We ran PBEsol on Ti2Si3C5 [R3m] (-1.2% biaxial strain in the (0001) plane) and found that its mean electron effective mass is 0.70 electron masses.

We ran revPBE on BaO9Pb2Ti3 [Cmmm, no. 65] (remark: doubtful) and found that its mean electron effective mass is 0.67 electron masses.

We ran r²SCAN on BaO6PbZr2 [Pmm2, no. 25] and found that its mean electron effective mass is 0.70 electron masses.

We ran PBEsol+U on GeSiO4 [C2] and found that its mean electron effective mass is 0.60 electron masses.

When Ca2Cl2O2Zn [I4/mmm, no. 139] is calculated with PBEsol (remark: doubtful), the mean electron effective mass is 0.76 electron masses.

When a free-standing 2D crystal of WSe2 (tungsten(IV) selenide) (+0.5% biaxial strain in its plane) is calculated with r²SCAN+rVV10, the mean electron effective mass is 0.32 electron masses.

We ran optB88-vdW on AlGaIn2OS5 [Cm, no. 8] (-3.6% uniaxial strain along [010]) and found that its mean electron effective mass is 0.19 electron masses.

When Cd2S2SeZn [P3m1, no. 156] (+1.5% biaxial strain in the (0001) plane) is calculated with PBEsol, the mean electron effective mass is 0.10 electron masses.

When Ga4Te3Se [P3m1] (+2.25% biaxial strain in the (0001) plane, other dimensions held) is calculated with PBE+D3(BJ) (remark: doubtful: the gap is so narrow that the bands may be inverted), the mean electron effective mass is 0.14 electron masses.

When MgO2Pb [P4mm, no. 99] is calculated with LDA, the mean electron effective mass is 0.52 electron masses.

When cubic PbZrO3 [Pm-3m] is calculated with PBEsol, the mean electron effective mass is 0.27 electron masses.

When CdMgO8W2 [P2, no. 3] is calculated with MS2, the mean electron effective mass is 2.42 electron masses.

When GeTiO3 [Pm-3m] is calculated with SCAN, the mean electron effective mass is 0.29 electron masses.

When Ge2HfO6Zr [I4mm, no. 107] (at 6 GPa) is calculated with r²SCAN, the mean electron effective mass is 0.45 electron masses.

When GeHgSe2 [Pmn2_1, no. 31] (+1.2% biaxial strain in the (001) plane) is calculated with PBEsol (remark: doubtful: the k-points may have missed a band edge, or a crossing of bands), the mean electron effective mass is 0.31 electron masses.

We ran SCAN on AlB3N4 [P-4m2, no. 115] (+3% biaxial strain in the (110) plane, other dimensions held) and found that its mean electron effective mass is 0.46 electron masses.

When GaIn3SSe3 [P3m1, no. 156] (-3% biaxial strain in the (0001) plane) is calculated with PBE+D3, the mean electron effective mass is 0.12 electron masses.

When Cd4S2TeSe [P1] is calculated with LDA, the mean electron effective mass is 0.06 electron masses.

We ran PBE on C7Si6Sn [R3m, no. 160] (-2% biaxial strain in the (11-20) plane) and found that its mean electron effective mass is 0.40 electron masses.

When AlGaPSb [Pm, no. 6] is calculated with PBE (remark: doubtful: the gap is so narrow that the bands may be inverted), the mean electron effective mass is 0.07 electron masses.

When Ca2ZrTiO6 [P4/mmm] is calculated with PBEsol+U (remark: doubtful), the mean electron effective mass is 0.71 electron masses.

When Ba2AlTaO6 (barium aluminum tantalate) [P4/mmm, no. 123] is calculated with PBEsol (remark: doubtful), the mean electron effective mass is 0.40 electron masses.

We ran PBEsol on As2LiNaSe4 [Cm, no. 8] and found that its mean electron effective mass is 0.12 electron masses.

When BCa3N3 [P4/mmm, no. 123] (+0.75% uniaxial strain along [100]) is calculated with PBEsol, the mean electron effective mass is 0.35 electron masses.

When O8Si3Sn [C2/m, no. 12] (+1% biaxial strain in the (100) plane, other dimensions held) is calculated with PBE, the mean electron effective mass is 0.33 electron masses.

We ran PBEsol on LiLa4AuO8 [Cmmm] (+3% uniaxial strain along [001]) and found that its mean electron effective mass is 1.21 electron masses.

When O6Pb2ScTa [Pmm2, no. 25] is calculated with PBE, the mean electron effective mass is 0.35 electron masses.

When O4Pb3Sn [I4mm, no. 107] (+1.2% biaxial strain in the (001) plane) is calculated with SCAN, the mean electron effective mass is 0.31 electron masses.

We ran rev-vdW-DF2 on GeSSnTe [R3m, no. 160] (+2.25% shear strain between [1-100] and [0001]) (remark: doubtful: the gap is so narrow that the bands may be inverted) and found that its mean electron effective mass is 0.18 electron masses.

When Al2Cu3O6Y [C2/m, no. 12] is calculated with PBEsol, the mean electron effective mass is 0.65 electron masses.

We ran rev-vdW-DF2 on As2Ca2OSr2 [Cmm2, no. 35] and found that its mean electron effective mass is 0.27 electron masses.

We ran PBEsol on a free-standing 2D crystal of BiInSb4Te9 and found that its mean electron effective mass is 0.51 electron masses.